Calculated properties

formula; space group; theory; result
Zr2TiN2; C2/m; r2SCAN; density of states at the Fermi level 0.35 per eV per atom
C12H12DyNaO12; C2221; r2SCAN+rVV10; mass density 2.34 g/cm³